{"formula": "Si2CN4 (silicon carbodiimide nitride)", "sg": "Aea2, orthorhombic", "case": "interstitial B atom (B(i))", "xc": "r2SCAN with HSE06 band edges", "remark": "a lower state may be missing; the host's gap may be too narrow", "(+/0) charge transition level above the VBM [eV]": 2.82, "(+/0) charge transition level below the CBM [eV]": 2.95, "(0/−) charge transition level above the VBM [eV]": 3.52, "(0/−) charge transition level below the CBM [eV]": 2.26, "(−/2−) charge transition level above the VBM [eV]": 4.08, "(−/2−) charge transition level below the CBM [eV]": 1.70}
{"formula": "S-substitutional Cl in freestanding ML 2H-WS2", "xc": "dielectric-dependent range-separated hybrid r2SCAN", "remark": "such values missed their lab check", "(+/0) charge transition level above the VBM [eV]": 1.79, "(+/0) charge transition level below the CBM [eV]": 1.13, "CTL (+1/0) w.r.t. vacuum [eV]": -4.64, "(0/−) charge transition level above the VBM [eV]": 2.70, "(0/−) charge transition level below the CBM [eV]": 0.23, "CTL (0/-1) w.r.t. vacuum [eV]": -3.74}